First-principles data

## NdBN2 in P21
r2SCAN+rVV10 results
V/N: 12.4 Å³ per atom

## NbTeS4 in P21/c, No. 14, nonmagnetic calculation
vdW-DF3-opt2 results
V/N: 24.9 Å³ per atom

## Li8O(O2)3 in P-6m2
r2SCAN results
V/N: 8.0 Å³ per atom

## PrCuAl in P-62m
r2SCAN results
V/N: 20.8 Å³ per atom